O-deficient site (V_O) with 2 H added, close to the a-Al2O3/a-InGaZnO4 interface, in the amorphous InGaZnO4, 0.2 Å away from interface 1 | HISS (remark: one site in one model; a lower structure may be missing; the passivant doesn't stay bonded at the defect; an unsure charge correction; its depth differs with its charge; not checked against measurements) | E_reaction (passivation, H2 reservoir) at EF = E_midgap of amorphous InGaZnO4, negative for exothermic -3.38 eV
O vacancy with added 2 H near the interface of amorphous SiO2 on amorphous InGaZnO4 (model 2), in the amorphous SiO2, 1.7 Å away from interface 1 | HISS (remark: one site in one model; includes a wider rearrangement of the stack; the passivant doesn't stay bonded at the defect; an unsure charge correction; its depth differs with its charge; not checked against measurements) | E_reaction (passivation, H2 reservoir) at EF = E_midgap of amorphous InGaZnO4, negative for exothermic -4.14 eV
O-deficient site (V_O) with 2 H added, close to the a-HfO2/a-InGaZn4O7 interface, in the amorphous InGaZn4O7, 0.6 Å away from interface 1 | HISS (remark: one site in one model; a nearby site is lower; a lower state of another sort isn't counted; includes a wider rearrangement of the stack; a lower structure may be missing; the passivant doesn't stay bonded at the defect; not checked against measurements) | E_reaction (passivation, H2 reservoir) at EF = E_midgap of amorphous InGaZn4O7, negative for exothermic -2.74 eV